Sc3RuAl3Si2 (space group P-62m) by DFT (r2SCAN) => Sc-3d N(EF) per eV per Sc atom 0.35, Ru-4d N(EF) per eV per Ru atom 0.23, Al-3p N(EF) per eV per Al atom 0.11, Si-3p N(EF) per eV per Si atom 0.088
tetragonal Pd5Zr4Mg (space group P4/mmm) by DFT (r2SCAN) => Zr-4d N(EF) per eV per Zr atom 1.47, Pd-4d N(EF) per eV per Pd atom 0.29
Chevrel-phase Mo6SmSe8 by DFT (r2SCAN) => Sm-5d N(EF) per eV per Sm atom 0.23, Mo-4d N(EF) per eV per Mo atom 0.86, Se-4p N(EF) per eV per Se atom 0.28
monoclinic Ti2PbNaO6 (space group C2/c) by DFT (r2SCAN) => Pb-6s N(EF) per eV per Pb atom 0.54, Pb-6p N(EF) per eV per Pb atom 0.005, Ti-3d N(EF) per eV per Ti atom 0.10, O-2p N(EF) per eV per O atom 0.13
tetragonal SnNiPt2 (space group P4/mmm) by DFT (r2SCAN) => Pt-5d N(EF) per eV per Pt atom 0.22, Ni-3d N(EF) per eV per Ni atom 0.47, Sn-5s N(EF) per eV per Sn atom 0.001, Sn-5p N(EF) per eV per Sn atom 0.060
orthorhombic Pt3Pd4Cr (space group Immm) by DFT (r2SCAN) => Cr-3d N(EF) per eV per Cr atom 1.47, Pd-4d N(EF) per eV per Pd atom 1.31, Pt-5d N(EF) per eV per Pt atom 1.30
hexagonal Rh6ZrGe4 (space group P-6m2) by DFT (r2SCAN) => Zr-4d N(EF) per eV per Zr atom 0.56, Rh-4d N(EF) per eV per Rh atom 0.45, Ge-4s N(EF) per eV per Ge atom 0.039, Ge-4p N(EF) per eV per Ge atom 0.14
hexagonal GaMnSc (space group P6_3/mmc) by DFT (r2SCAN) => Sc-3d N(EF) per eV per Sc atom 0.91, Mn-3d N(EF) per eV per Mn atom 0.59, Ga-4s N(EF) per eV per Ga atom 0.015, Ga-4p N(EF) per eV per Ga atom 0.25
tetragonal MoV5Ge2 (space group P-4m2) by DFT (r2SCAN) => V-3d N(EF) per eV per V atom 1.49, Mo-4d N(EF) per eV per Mo atom 0.61, Ge-4s N(EF) per eV per Ge atom 0.015, Ge-4p N(EF) per eV per Ge atom 0.16
cubic Fe4CeSb12 (space group Im-3) by DFT (r2SCAN) => Ce-5d N(EF) per eV per Ce atom 0.098, Ce-4f N(EF) per eV per Ce atom 0.50, Fe-3d N(EF) per eV per Fe atom 0.51, Sb-5s N(EF) per eV per Sb atom 0.008, Sb-5p N(EF) per eV per Sb atom 0.070
tetragonal In2AuZr3 (space group P4/mmm) by DFT (r2SCAN) => Zr-4d N(EF) per eV per Zr atom 1.00, Au-5d N(EF) per eV per Au atom 0.12, In-5s N(EF) per eV per In atom 0.018, In-5p N(EF) per eV per In atom 0.19
monoclinic Sn3Mg2La2 (space group C2/m) by DFT (r2SCAN) => La-5d N(EF) per eV per La atom 0.44, La-4f N(EF) per eV per La atom 0.11, Sn-5s N(EF) per eV per Sn atom 0.012, Sn-5p N(EF) per eV per Sn atom 0.64
monoclinic Bi2Rh3Se2 (space group C2/m) by DFT (r2SCAN) => Rh-4d N(EF) per eV per Rh atom 0.58, Bi-6s N(EF) per eV per Bi atom 0.018, Bi-6p N(EF) per eV per Bi atom 0.25, Se-4p N(EF) per eV per Se atom 0.25
orthorhombic AuY6Te2 (space group Pnma) by r2SCAN+rVV10 => Y-4d N(EF) per eV per Y atom 0.78, Au-5d N(EF) per eV per Au atom 0.088, Te-5s N(EF) per eV per Te atom 0.011, Te-5p N(EF) per eV per Te atom 0.050
tetragonal ZnRh4Sr2Sb3 (space group P-4m2) by DFT (r2SCAN) => Sr-4d N(EF) per eV per Sr atom 0.51, Rh-4d N(EF) per eV per Rh atom 0.76, Zn-3d N(EF) per eV per Zn atom 0.013, Sb-5s N(EF) per eV per Sb atom 0.040, Sb-5p N(EF) per eV per Sb atom 0.59
orthorhombic Au5Sr2Sb3 (space group Ibam) by r2SCAN+rVV10 => Sr-4d N(EF) per eV per Sr atom 0.31, Au-5d N(EF) per eV per Au atom 0.091, Sb-5s N(EF) per eV per Sb atom 0.039, Sb-5p N(EF) per eV per Sb atom 0.39
orthorhombic GaNiLu (space group Pnma) by DFT (r2SCAN) => Lu-5d N(EF) per eV per Lu atom 0.54, Lu-4f N(EF) per eV per Lu atom 0.004, Ni-3d N(EF) per eV per Ni atom 0.42, Ga-4s N(EF) per eV per Ga atom 0.034, Ga-4p N(EF) per eV per Ga atom 0.51
tetragonal PtRh3Sr2Ge4 (space group P-4m2) by DFT (r2SCAN) => Sr-4d N(EF) per eV per Sr atom 0.50, Rh-4d N(EF) per eV per Rh atom 0.83, Pt-5d N(EF) per eV per Pt atom 0.52, Ge-4s N(EF) per eV per Ge atom 0.053, Ge-4p N(EF) per eV per Ge atom 0.56
tetragonal GaZnPdRh (space group P4mm) by DFT (r2SCAN) => Rh-4d N(EF) per eV per Rh atom 0.46, Pd-4d N(EF) per eV per Pd atom 0.19, Zn-3d N(EF) per eV per Zn atom 0.008, Ga-4s N(EF) per eV per Ga atom 0.035, Ga-4p N(EF) per eV per Ga atom 0.28
HfNb (space group Imma) by DFT (r2SCAN) => Hf-5d N(EF) per eV per Hf atom 1.24, Nb-4d N(EF) per eV per Nb atom 1.09
YRh2Sn (space group P4/mmm) by DFT (r2SCAN) => Y-4d N(EF) per eV per Y atom 0.28, Rh-4d N(EF) per eV per Rh atom 0.56, Sn-5s N(EF) per eV per Sn atom 0.095, Sn-5p N(EF) per eV per Sn atom 0.41
tetragonal Ga3Ti (space group I4/mmm) by DFT (r2SCAN) => Ti-3d N(EF) per eV per Ti atom 0.72, Ga-4s N(EF) per eV per Ga atom 0.019, Ga-4p N(EF) per eV per Ga atom 0.087
cubic Bi12Ni4Sr (space group Im-3) by r2SCAN+rVV10 => Sr-4d N(EF) per eV per Sr atom 0.26, Ni-3d N(EF) per eV per Ni atom 0.63, Bi-6s N(EF) per eV per Bi atom 0.061, Bi-6p N(EF) per eV per Bi atom 0.41
orthorhombic Rh5Mg2P3 (space group Cmc2_1) by DFT (r2SCAN) => Rh-4d N(EF) per eV per Rh atom 0.36, P-3p N(EF) per eV per P atom 0.23